Formula; System; Method; Remark; Result
Ge(110)-H surface with 1.5 nm⁻² of additional adsorbed H on top of one H per top Ge atom; reaction 1/2 H2(g) → H(surface), surface area of 1.36 nm² per cell; r²SCAN+rVV10; "this method missed its lab check on metals; a rebuilt layer, which a real surface needn't reach"; mean ΔE_rxn from zero up to this coverage 0.30 eV
Br-covered Ir(100) at a coverage of 3.4 Br atoms/nm², starting from the clean surface; reaction HBr(g) → Br(surface) + 1/2 H2(g), surface area of 1.18 nm² per cell; RPBE//r²SCAN+rVV10; r2SCAN+rVV10 missed its lab check; mean ΔE_rxn from zero up to this coverage -1.01 eV
initially clean α-MoO3(010) surface with 5.4 O atoms per nm² each replaced by 2 Cl; reaction O(surface) + 2 HCl(g) → 2 Cl(surface) + H2O(g), surface area of 1.29 nm² per cell; HSE06//r²SCAN+rVV10; "not checked against measurements; a rebuilt layer, which a real surface needn't reach; the slab may be too thin"; "mean ΔE_rxn from zero up to this coverage -0.07 eV; mean differential reaction energy over the coverage step from 3.1 per nm² to this coverage -0.19 eV"
I-covered Rh(100) at a coverage of 13.9 I atoms/nm², starting from the clean surface; reaction I(g) → I(surface), surface area of 1.15 nm² per cell; rev-vdW-DF2//r²SCAN+rVV10; "r2SCAN+rVV10 missed its lab check; a rebuilt layer, which a real surface needn't reach; r2SCAN+rVV10's magnetism here may be an artefact"; mean ΔE_rxn from zero up to this coverage -2.38 eV
InP (110) surface, bare before adsorption, with 2.7 × 10¹⁴ I atoms/cm² adsorbed; reaction HI(g) → I(surface) + 1/2 H2(g), surface area of 1.47 nm² per cell; rev-vdW-DF2//r²SCAN+rVV10; "r2SCAN+rVV10 missed its lab check on metals; a rebuilt layer, which a real surface needn't reach"; mean ΔE_rxn from zero up to this coverage -1.31 eV
initially clean NiSi(010) (Pnma setting, b the shortest axis) after adsorption of 10.6 O/nm²; reaction H2O(g) → O(surface) + H2(g), surface area of 1.13 nm² per cell; RPBE//r²SCAN+rVV10; "not checked against measurements; a rebuilt layer, which a real surface needn't reach; the starting surface has a lower form"; mean ΔE_rxn from zero up to this coverage -1.10 eV
initially bare GaN(10-10), after adsorbing 6.1 H per nm²; reaction 1/2 H2(g) → H(surface), 0.99 nm² cell; RPBE//r²SCAN+rVV10; not checked against measurements; "mean ΔE_rxn from zero up to this coverage -0.79 eV; mean differential reaction energy over the coverage step from 4.1 per nm² to this coverage -0.70 eV"
Cl-substituted m-WO3(001), initially bare, with 2.8 O per nm² removed and 2 Cl added for each; reaction O(surface) + Cl2(g) → 2 Cl(surface) + 1/2 O2(g), surface area of 1.08 nm² per cell; rev-vdW-DF2//r²SCAN+rVV10; not checked against measurements; mean ΔE_rxn from zero up to this coverage 0.20 eV
initially bare CoSi2(111), ending in a Si-Co-Si trilayer, after adsorbing 12.8 Cl per nm²; reaction 1/2 Cl2(g) → Cl(surface), 1.10 nm² cell; rev-vdW-DF2//r²SCAN+rVV10; "not checked against measurements; a rebuilt layer, which a real surface needn't reach"; "mean ΔE_rxn from zero up to this coverage -1.70 eV; mean differential reaction energy over the coverage step from 8.2 per nm² to this coverage -1.01 eV"
F-covered Au(111) at a coverage of 3.4 F atoms/nm², starting from the clean surface; reaction 1/2 F2(g) → F(surface), surface area of 0.87 nm² per cell; RPBE//r²SCAN+rVV10; r2SCAN+rVV10 missed its lab check; "mean ΔE_rxn from zero up to this coverage -1.31 eV; mean differential reaction energy over the coverage step from 1.1 per nm² to this coverage -1.28 eV"
initially bare 4H-SiC(11-20), after adsorbing 0.9 HF per nm²; reaction HF(g) → HF(surface, split or whole), 1.07 nm² cell; RPBE//r²SCAN+rVV10; r2SCAN+rVV10 missed its lab check on metals; mean ΔE_rxn from zero up to this coverage -3.29 eV
GaAs (110) surface, bare before adsorption, with 17.7 × 10¹⁴ F atoms/cm² adsorbed; reaction F(g) → F(surface), surface area of 1.35 nm² per cell; r²SCAN+rVV10; "this method missed its lab check on metals; a rebuilt layer, which a real surface needn't reach"; mean ΔE_rxn from zero up to this coverage -4.31 eV
N-covered W(110) at a coverage of 10.6 N atoms/nm², starting from the clean surface; reaction 1/2 N2(g) → N(surface), surface area of 0.85 nm² per cell; RPBE//r²SCAN+rVV10; "r2SCAN+rVV10 missed its lab check; a rebuilt layer, which a real surface needn't reach"; "mean ΔE_rxn from zero up to this coverage -1.18 eV; mean differential reaction energy over the coverage step from 7.1 per nm² to this coverage -0.76 eV"
initially bare Ru(10-10), after adsorbing 2.2 F per nm²; reaction F(g) → F(surface), 0.92 nm² cell; r²SCAN+rVV10; "this method missed its lab check; not fully relaxed; r2SCAN+rVV10's magnetism here may be an artefact"; mean ΔE_rxn from zero up to this coverage -4.43 eV
Si(100)-(2×1) passivated with one Br per dimer atom, in which 1.7 Br/nm² have been swapped for F; reaction Br(surface) + 1/2 F2(g) → F(surface) + 1/2 Br2(g), surface area of 1.18 nm² per cell; r²SCAN+rVV10; this method missed its lab check on metals; mean ΔE_rxn from zero up to this coverage -2.46 eV
diamond(111), with one H on each top C atom, after replacing 18.3 H per nm² by Cl; reaction H(surface) + HCl(g) → Cl(surface) + H2(g), surface area of 0.88 nm² per cell; HSE06//r²SCAN+rVV10; "r2SCAN+rVV10 missed its lab check on metals; a rebuilt layer, which a real surface needn't reach"; "mean ΔE_rxn from zero up to this coverage 2.43 eV; mean differential reaction energy over the coverage step from 13.7 per nm² to this coverage 2.39 eV"
rearranged form of bare β-Si3N4(0001), after replacing 2.0 N per nm² by 3 Br each; reaction N(surface) + 3/2 Br2(g) → 3 Br(surface) + 1/2 N2(g), 1.50 nm² cell; r²SCAN+rVV10; "not checked against measurements; a rebuilt layer, which a real surface needn't reach; its edge-sharing tetrahedra may be unusually reactive"; mean ΔE_rxn from zero up to this coverage -8.00 eV
fluorinated anatase TiO2(001) (F_term = 4.7 nm⁻²) after exchanging 1.6 O nm⁻² for 2 F each; reaction O(surface) + 2 HF(g) → 2 F(surface) + H2O(g), surface area of 1.28 nm² per cell; r²SCAN+rVV10; "not checked against measurements; a rebuilt layer, which a real surface needn't reach"; "mean ΔE_rxn from zero up to this coverage -1.55 eV; mean differential reaction energy over the coverage step from 0.8 per nm² to this coverage -1.53 eV"
rearranged form of bare C54-TiSi2(001), after adsorbing 7.7 Br per nm²; reaction HBr(g) → Br(surface) + 1/2 H2(g), surface area of 1.57 nm² per cell; RPBE//r²SCAN+rVV10; "not checked against measurements; a rebuilt layer, which a real surface needn't reach"; mean ΔE_rxn from zero up to this coverage -1.04 eV